First-principles data

MS-PBEl gives Co₄Sc₅Sb (space group P4/mmm, No. 123) (treated as non-magnetic) a D(E) averaged from about 0.4 eV below to about 0.4 eV above E_F of 0.521 states/eV per atom.